[DFT-LDA] Cd2SeTe (space group P3m1) (remark: doubtful: the gap is so narrow that the bands may be crossed or inverted): calculated band gap Eg = 0.10 eV
[HSE06@PBE] MgO2Sn (space group P4mm, #99): calculated band gap Eg = 2.25 eV
[DFT-LDA] Ga6N5P (space group P31m, #157), +1.5% biaxial strain in the (0001) plane: calculated band gap Eg = 1.23 eV
[r2SCAN meta-GGA] Ge11Si4Sn (space group Pm, #6): calculated band gap Eg = 0.22 eV
[DFT (PBEsol)] HfNiSi2 (space group Pmm2), at 20 GPa: calculated band gap Eg = 0.00 eV
[PBE+U] double perovskite BiCl6Cs2Cu (space group Fm-3m, #225): calculated band gap Eg = 1.56 eV
[PBE+D3(BJ)] Mo3S5Se3W (space group P3m1, #156): calculated band gap Eg = 0.42 eV
[PBE+rVV10L] S4SnTi (space group Imma, #74), at 4 GPa: calculated band gap Eg = 0.00 eV
[GW (G0W0@PBE)] hawleyite (cadmium sulfide), +1.5% uniaxial strain along [001]: calculated band gap Eg = 1.90 eV; vs experiment: unstrained CdS (sphalerite, F-43m): band gap = 2.42 eV (298 K)
[r2SCAN meta-GGA] CdH6KLu (space group P3m1, #156), on the lattice of KMgLuH6: calculated band gap Eg = 1.29 eV
[DFT (PBEsol)] N2TiZr (space group P4/mmm, #123), -1.5% uniaxial strain along [001]: calculated band gap Eg = 0.00 eV
[DFT (PBEsol)] double perovskite Ba2LiO6Os, +1.5% biaxial strain in the (111) plane: calculated band gap Eg = 0.00 eV